Computed values

Calculations on the (11-20) Ca2Y2CAs2 surface in P-6m2 (slab thickness = 10.4 Å) with LDA (remark: doubtful: it includes the strain energy of another functional's geometry) yield a surface energy per unit area of 0.9 J m⁻².